formula  case  functional  remark  most negative segregation energy among the sites, from the most stable site in bulk Al (negative = attractive) [eV]
Si solute at the Al Σ5(210)[001] STGB (fcc)  1.12 solute atoms per nm²  PBEsol  the same calculation in r2SCAN missed its lab check  -0.26